DFT results

| crystal | symmetry | functional | remark | formation energy from the elements [eV per atom] |
|---|---|---|---|---|
| Nb2GeSn | P3m1, #156 | LDA | doubtful: it includes the strain energy of another functional's geometry | 0.3 |
| CaV4O8 | R-3m | PBEsol | - | -2.5 |